When Ni2Pt4Si3 (Amm2) is calculated with DFT (PBEsol), the mean distance from Ni to its 4 nearest neighbours is 2.565 Å.
When Ni3PdPt2Si3 (Amm2) is calculated with DFT (PBE), the mean distance from Ni to its 4 nearest neighbours is 2.562 Å.